{"compound": "CaNdAlO4", "space_group": "I4mm, No. 107", "method": "r2SCAN", "remark": "4f levels left out", "calculated direct band gap [eV]": 4.14}
{"compound": "beryllium sulfate (BeSO4)", "space_group": "I-4, No. 82", "method": "r2SCANh", "calculated direct band gap [eV]": 9.10, "theoretical density [g/cc]": 2.51, "E_compound − E_competing phases [meV per atom]": -192, "measured": "density 2.4 g/cm³ (298 K)"}
{"compound": "Cu2Ga2Se3S", "space_group": "C2, No. 5", "method": "HSE06", "calculated direct band gap [eV]": 1.55, "calculated energy gap including spin-orbit interaction [eV]": 1.51, "theoretical density [g/cc]": 5.22, "E_compound − E_competing phases [meV per atom]": 5, "measured": "CuGaS0.5Se1.5 (alloy, I-42d): optical gap 1.67 eV (absorption)"}
{"compound": "CaPb3Se4", "space_group": "Pm-3m", "method": "HSE06", "calculated direct band gap [eV]": 0.72, "calculated energy gap including spin-orbit interaction [eV]": 0.14}
{"compound": "triclinic CaSi2O5", "method": "HSE06", "calculated direct band gap [eV]": 7.18}
{"compound": "Hg2Zn2TeS3", "space_group": "C2, No. 5", "method": "HSE06", "calculated direct band gap [eV]": 1.31}
{"compound": "K6CoSe4", "space_group": "P63mc, No. 186", "method": "HSE06", "calculated direct band gap [eV]": 2.66}
{"compound": "Mg2Ge3O8", "space_group": "P4332, No. 212", "method": "HSE06", "calculated direct band gap [eV]": 5.40, "calculated energy gap including spin-orbit interaction [eV]": 5.36}